Simulation summary

We ran DFT (LDA) on antiperovskite Ti3AlC and found that its softest optical mode frequency at q = 0 (negative if unstable) is 225.9 1/cm.